Simulation summary

compound & symmetry & functional & minimum optical phonon frequency ω$_{min}$ at the Γ point (imaginary modes negative) [1/cm] \\
\hline
hcp Ag & P63/mmc & vdW-DF-cx & 75.11 \\